Within DFT (r2SCAN), AlInO5Sr2 (space group P2_1/m) is found to have a formation energy from the elements of -2.80 eV/atom.
Within DFT (r2SCAN), Rh6SbTa (space group Pmmn) is found to have a formation energy from the elements of -0.43 eV/atom.
Within hybrid DFT (HSE06), AlH4Li (space group P2_12_12) is found to have a theoretical band gap of 4.35 eV.
Within DFT (r2SCAN), Ba4Sc2Cr4HfV2As2O8 (space group P4/mmm) is found to have a V/N of 16.4 Å^3/atom.